DFT results

Q: What does r²SCAN+rVV10 give for tetrakis(dimethylamido)hafnium adsorbed on a full inhibitor layer of butanethiol (bound by BuSH + OH* → C4H9S* + H2O; 5.8 per nm²), less one molecule per cell, on hexagonal-phase La2O3(0001) hydroxylated to 10.0 OH groups/nm² (1.20 nm² cell) (remark: the slab has a lower form; the surface has many forms, and lower ones may exist)?
A: The shortest intermolecular H···H contact (molecule to inhibitor) is 2.10 Å, the height of the precursor's Hf relative to the undisturbed layer's topmost non-H atom is 2.0 Å and the adsorbate net charge from Bader analysis is 0.02 e.

Q: What does transition-state theory on optB88-vdW//r²SCAN+rVV10 give for the reaction O-H* + MoO2Cl2 → O-MoO2Cl* + HCl at a full inhibitor layer of butylphosphonic acid (bound by BuPO3H2 → PC4H10O3* + H*; 2.8 per nm²) on w-CoO(0001) with a bridging OH density of 5.7 × 10¹⁴ cm⁻² (Co native oxide model) (1.40 nm² cell, gas at 10 Pa) (remark: not checked against measurements; other bonds change too; this method nearly closes the oxide's gap; with estimated vibrations)?
A: The activation energy from the local Arrhenius slope for gaseous product desorption at 400 °C is 0.51 eV and the log10 k in s⁻¹ for the product desorption step at 400 °C is 12.9.

Task: estimate the r²SCAN+rVV10 result for HfCl4 adsorbed on a full inhibitor layer of butanethiol (bound by BuSH + NH2* → C4H9S* + NH3; 3.4 per nm²) on Si(100)-(2×1):NH2,H (one pair per dimer, NH2 confined to one side of the dimer row) (1.18 nm² cell) (remark: not checked against measurements).
Answer: adsorption energy for molecular (undissociated) adsorption, negative if favourable -0.87 eV

Q: What does r²SCAN+rVV10 give for tricarbonyl(trimethylenemethane)ruthenium adsorbed on aminated (001) surface of monoclinic HfO2 with bridging NH2 and OH densities of 3.8 and 3.8 nm⁻², respectively (1.06 nm² cell) (remark: a lower, reacted state exists; the slab has a lower form)?
A: The adsorption-induced change in cell dipole moment, positive with the positive end outward is 0.31 e Å, the ΔZPE for adsorption is 0.01 eV and the harmonic adsorption entropy at 250 °C and 1 bar is -179 J/(mol K).

Q: What does transition-state theory on optB88-vdW//r²SCAN+rVV10 give for the reaction O-H* + Hf(NMe2)4 → O-Hf(NMe2)3* + HNMe2 (Hf(NMe2)4 = tetrakis(dimethylamido)hafnium) at a full inhibitor layer of 3-hexyne (bound by hexyne + H* → C6H11*; 2.7 per nm²), less one molecule per cell, on a-MoO3 surface (4.1 OH nm⁻²) representing the native oxide of molybdenum (1.46 nm² cell, gas at 10 Pa) (remark: not checked against measurements; a surface atom is drawn up, over an unknown barrier; from a constrained structure, not a true saddle; one patch of a glass that a learned potential made; with estimated vibrations)?
A: The log10 of the net rate per site in s⁻¹ at 150 °C, for this reaction in the absence of competing ones is 4.1, the log10 of the net rate per site in s⁻¹ at 250 °C, for this reaction in the absence of competing ones is 4.1 and the log10 of the net rate per site in s⁻¹ at 350 °C, for this reaction in the absence of competing ones is 4.0.

Q: What does r²SCAN+rVV10 give for (ethylcyclopentadienyl)(pyrrolyl)ruthenium adsorbed on a full inhibitor layer of acetic acid (bound by AcOH → C2H3O2* + ½ H2; 5.6 per nm²) on clean TiN(100) (1.78 nm² cell) (remark: its electronic state is in doubt)?
A: The nearest-neighbor distance from the molecule's Ru to inhibitor H is 2.96 Å, the height of the precursor's Ru relative to the undisturbed layer's topmost non-H atom is 2.7 Å and the adsorbate net charge from Bader analysis is 0.02 e.

Task: estimate the transition-state theory on r²SCAN+rVV10 result for the reaction Ru(tmm)(CO)3 → Ru(tmm)(CO)2* + CO* (Ru(tmm)(CO)3 = tricarbonyl(trimethylenemethane)ruthenium) at a full inhibitor layer of (dimethylamino)trimethylsilane (bound by SiMe3(NMe2) → SiC5H14N* + ½ H2; 2.0 per nm²) on clean (0001) surface of cobalt (1.47 nm² cell, gas at 10 Pa) (remark: not checked against measurements; from a constrained structure, not a true saddle; the inhibitors move aside, over an unknown barrier; the top may be a constrained point on the way into the layer; with estimated vibrations).
Answer: Arrhenius activation energy E_a with the adsorbed state as initial state, T = 250 °C 0.27 eV, log10 of the pre-exponential factor for the reaction from the adsorbed state in s⁻¹ at 250 °C 12.8, common logarithm of the forward reaction rate coefficient (per second, from the adsorbed state) at 250 °C 10.3, decadic logarithm of the reverse reaction rate constant, k in s⁻¹, at 250 °C -0.9 and log10 of the gross forward rate per site in s⁻¹ at 250 °C, not corrected for the reverse reaction 2.4

Q: What does transition-state theory on rev-vdW-DF2//r²SCAN+rVV10 give for the reaction O-[C3H9Si]* + Ru(EtCp)2 → O-Ru(EtCp)* + [C3H9Si]EtCp (Ru(EtCp)2 = bis(ethylcyclopentadienyl)ruthenium) at a full inhibitor layer of (dimethylamino)trimethylsilane (bound by SiMe3(NMe2) + H* → SiC3H9* + C2H7N; 2.5 per nm²) on NH2/OH/NH-terminated amorphous Si2N2O (1.7, 3.4 and 3.4 groups/nm², respectively) (1.18 nm² cell, gas at 10 Pa) (remark: not checked against measurements; from a constrained structure, not a true saddle; its edge-sharing tetrahedra may be unusually reactive; one patch of a glass that a learned potential made; the final products' energy is unknown; the slab has a lower form; with estimated vibrations)?
A: The log10 of the net rate per site in s⁻¹ at 150 °C, for this reaction in the absence of competing ones is -59.8, the log10 of the net rate per site in s⁻¹ at 250 °C, for this reaction in the absence of competing ones is -48.6 and the log10 of the net rate per site in s⁻¹ at 350 °C, for this reaction in the absence of competing ones is -41.1.

Q: What does transition-state theory on r²SCAN+rVV10 give for the reaction [C6H17N2Si]* + Mo(CO)6 → [C6H17N2Si]Mo(CO)5* + CO at a full inhibitor layer of bis(dimethylamino)dimethylsilane (bound by SiMe2(NMe2)2 → SiC6H17N2* + ½ H2; 2.0 per nm²) on clean (110) surface of molybdenum (1.54 nm² cell, gas at 10 Pa) (remark: not checked against measurements; an unconfirmed saddle; other bonds change too; with estimated vibrations)?
A: The log10 of the net rate per site in s⁻¹ at 150 °C, for this reaction in the absence of competing ones is -21.2, the log10 of the net rate per site in s⁻¹ at 250 °C, for this reaction in the absence of competing ones is -17.9 and the log10 of the net rate per site in s⁻¹ at 350 °C, for this reaction in the absence of competing ones is -15.5.

Q: What does transition-state theory on r²SCAN+rVV10 give for H2 adsorbed on a full inhibitor layer of thiophene (bound by thiophene → C4H3S* + ½ H2; 4.7 per nm²) on clean (111) surface of copper (1.48 nm² cell) (remark: this method missed its lab check on layers' densities and losses)?
A: The log10 of the prefactor of molecular desorption in s⁻¹ at 250 °C is 12.2, the log10 of the rate constant for non-dissociative desorption in s⁻¹ at 150 °C is 12.7, the log10 of the rate constant for non-dissociative desorption in s⁻¹ at 250 °C is 12.7, the log10 of the rate constant for non-dissociative desorption in s⁻¹ at 350 °C is 12.6 and the log10 of the rate constant for non-dissociative desorption in s⁻¹ at 450 °C is 12.5.

Q: What does transition-state theory on optB88-vdW//r²SCAN+rVV10 give for MoCl5 adsorbed on alpha-cristobalite SiO2(101) with 4.9 surface OCH3 sites/nm² (1.63 nm² cell, gas at 10 Pa) (remark: not checked against measurements)?
A: The log10 of the equilibrium fractional coverage by the intact molecule at 250 °C, ignoring reactions is -6.0.

Task: estimate the transition-state theory on HSE06-D3(BJ)//r²SCAN+rVV10 result for tricarbonyl(trimethylenemethane)ruthenium adsorbed on SiC (4H polytype, (0001) surface, one H bound to each top Si) (0.98 nm² cell) (remark: not checked against measurements; on the hexagonally stacked one of this polytype's two terraces).
Answer: log10 of the rate constant for non-dissociative desorption in s⁻¹ at 150 °C 12.6

Task: estimate the transition-state theory on optB88-vdW//r²SCAN+rVV10 result for Co(CO)3(NO) adsorbed on a full inhibitor layer of (dimethylamino)trimethylsilane (bound by SiMe3(NMe2) → SiC5H14N* + ½ H2; 1.9 per nm²), less one molecule per cell, on clean (0001) surface of ruthenium (1.57 nm² cell, gas at 10 Pa) (remark: not checked against measurements; with estimated vibrations).
Answer: log10 of the equilibrium fractional coverage by the intact molecule at 250 °C, ignoring reactions 0.0

Q: What does r²SCAN+rVV10 give for the reaction NH2* + HexSH → C6H13S* + NH3 (HexSH = hexanethiol) on amorphous Si3N4 with 4.3 NH2 and 4.3 NH per nm² (1.16 nm² cell) (remark: not checked against measurements; its edge-sharing tetrahedra may be unusually reactive; one patch of a glass that a learned potential made; the slab has a lower form)?
A: The energy change of reaction from isolated reactants to adsorbed products is -0.92 eV and the product desorption energy is 0.55 eV.

Q: What does transition-state theory on ωB97M-V//r²SCAN+rVV10 give for the reaction Mo(cht)(CO)2* + H2 → Mo(cht)(CO)(H2)* + CO on amorphous Ta2O5 with 4.7 OH per nm², carrying the product of Mo(cht)(CO)3 → Mo(cht)(CO)2* + CO (1.27 nm² cell, gas at 10 Pa) (remark: not checked against measurements; one patch of a glass that a learned potential made; the ligand could probably leave far faster unaided; the slab has a lower form; with estimated vibrations)?
A: The log10 of the net rate per site in s⁻¹ at 150 °C, for this reaction in the absence of competing ones is -11.3, the log10 of the net rate per site in s⁻¹ at 250 °C, for this reaction in the absence of competing ones is -8.0, the log10 of the net rate per site in s⁻¹ at 350 °C, for this reaction in the absence of competing ones is -5.7 and the log10 of the net rate per site in s⁻¹ at 450 °C, for this reaction in the absence of competing ones is -4.0.

Q: What does rev-vdW-DF2//r²SCAN+rVV10 give for the reaction MoCl5 → MoCl4* + Cl* at a full inhibitor layer of acetic acid (bound by AcOH + OH* → C2H3O2* + H2O; 3.4 per nm²), less one molecule per cell, on native oxide of tungsten, modeled as amorphous WO3 with 4.1 OH per nm² (1.46 nm² cell) (remark: not checked against measurements; one patch of a glass that a learned potential made)?
A: The energy change of reaction from isolated reactants to adsorbed products is -1.09 eV.

Task: estimate the transition-state theory on optB88-vdW//r²SCAN+rVV10 result for the reaction Hf(NMe2)4 → Hf(NMe2)3* + NMe2* (Hf(NMe2)4 = tetrakis(dimethylamido)hafnium) at a full inhibitor layer of butanethiol (bound by BuSH → C4H9S* + ½ H2; 6.1 per nm²) on clean (110) surface of tungsten (1.48 nm² cell, gas at 10 Pa) (remark: not checked against measurements; from a constrained structure, not a true saddle; the final products' energy is unknown; with estimated vibrations).
Answer: log10 of the net rate per site in s⁻¹ at 150 °C, for this reaction in the absence of competing ones -105.7, log10 of the net rate per site in s⁻¹ at 250 °C, for this reaction in the absence of competing ones -86.8 and log10 of the net rate per site in s⁻¹ at 350 °C, for this reaction in the absence of competing ones -74.0

Q: What does transition-state theory on r²SCAN+rVV10 give for the reaction HfCp(OMe)3 → C8H13HfO3* + H* (by C-H scission; HfCp(OMe)3 = (cyclopentadienyl)trimethoxohafnium) on bare TiSi2(001) in the C54 phase (1.57 nm² cell, gas at 10 Pa) (remark: this method missed its lab check on sticking probabilities; assumes that the H is carried off; other bonds change too; the slab has a lower form)?
A: The log10 of the net rate per site in s⁻¹ at 150 °C, for this reaction in the absence of competing ones is 3.1, the log10 of the net rate per site in s⁻¹ at 250 °C, for this reaction in the absence of competing ones is 4.1, the log10 of the net rate per site in s⁻¹ at 350 °C, for this reaction in the absence of competing ones is 4.1 and the log10 of the net rate per site in s⁻¹ at 450 °C, for this reaction in the absence of competing ones is 4.0.

Q: What does transition-state theory on rev-vdW-DF2//r²SCAN+rVV10 give for the reaction Ru(tmm)(CO)3 → Ru(tmm)(CO)2* + CO (Ru(tmm)(CO)3 = tricarbonyl(trimethylenemethane)ruthenium) on OH/H-terminated Si0.5Ge0.5(100) (Si-OH and Ge-H on every dimer, alternating from side to side along the row) (1.22 nm² cell, gas at 10 Pa) (remark: this method missed its lab check on sticking probabilities; one random arrangement of the alloy; with estimated vibrations)?
A: The common logarithm of the forward reaction rate coefficient (per second, from the adsorbed state) at 250 °C is -3.4.

Q: What does rev-vdW-DF2//r²SCAN+rVV10 give for the reaction MoO2Br* + H2 → MoHO2* + HBr on hydroxylated m-ZrO2(-111) at a bridging OH density of 4.5 per nm², functionalised by O-H* + MoO2Br2 → O-MoO2Br* + HBr (1.33 nm² cell) (remark: not checked against measurements; the reference surface relaxed to a lower form)?
A: The TS energy relative to separated reactants is 1.52 eV, the energy change of reaction from isolated reactants to adsorbed products is 1.43 eV, the reaction energy between isolated reactants and isolated products is 1.64 eV and the product desorption energy is 0.21 eV.

Task: estimate the transition-state theory on rev-vdW-DF2//r²SCAN+rVV10 result for the reaction Mo(CO)3(cht·H)* + H2 → MoH(CO)3* + cht·H2 on amorphous TiO2 with 4.1 OH per nm², carrying the product of O-H* + Mo(cht)(CO)3 → O-Mo(CO)3(cht·H)* (1.46 nm² cell, gas at 10 Pa) (remark: not checked against measurements; one patch of a glass that a learned potential made; with estimated vibrations).
Answer: common logarithm of the forward reaction rate coefficient (per second, from the adsorbed state) at 250 °C 1.4

Task: estimate the optB88-vdW//r²SCAN+rVV10 result for the reaction MoO2Cl2 → MoO2Cl* + Cl* at a full inhibitor layer of (dimethylamino)trimethylsilane (bound by SiMe3(NMe2) → SiC5H14N* + H*; 2.7 per nm²) on adsorbate-free (111) surface of CoSi2 whose outermost trilayer is Si-Co-Si (1.10 nm² cell) (remark: not checked against measurements; the inhibitors move aside, over an unknown barrier; the top may be a constrained point on the way into the layer).
Answer: TS energy relative to separated reactants 0.02 eV and shift of the transition-state energy by the inhibitor, inhibited less uninhibited surface, each at its best site 2.46 eV

Task: estimate the ωB97M-V//r²SCAN+rVV10 result for HfCl4 adsorbed on a full inhibitor layer of (dimethylamino)trimethylsilane (bound by SiMe3(NMe2) → SiMe3(NMe2)*; 0.9 per nm²) on amorphous Al2O3 with 7.2 F per nm² (1.11 nm² cell) (remark: not checked against measurements; includes a rearrangement of the surface; one patch of a glass that a learned potential made; the slab has a lower form).
Answer: adsorption energy for molecular (undissociated) adsorption, negative if favourable -1.54 eV

Task: estimate the transition-state theory on rev-vdW-DF2//r²SCAN+rVV10 result for the reaction Hf(NMe2)4 → Hf(NMe2)3* + NMe2* (Hf(NMe2)4 = tetrakis(dimethylamido)hafnium) on clean c-TaN(100), distorted (1.54 nm² cell, gas at 10 Pa) (remark: this method missed its lab check on sticking probabilities; a structure isn't fully relaxed; includes a rearrangement of the surface; its electronic state is in doubt; the ideal slab's distortion is peculiar to this cell; with estimated vibrations).
Answer: common logarithm of the forward reaction rate coefficient (per second, from the adsorbed state) at 250 °C 4.4